## Zn6Ga2Al (P-1)
DFT (r2SCAN) results
width of hyperbolic range: 0.00 eV
mean interband ε2 from 800 to 2500 nm: 60

## Cu4Zr3P2 (P-62m)
DFT (r2SCAN) results
elastic constant (C11): 247 GPa
elastic constant (C12): 92.5 GPa
elastic constant (C13): 130 GPa
elastic constant (C33): 237 GPa
elastic constant (C44): 117 GPa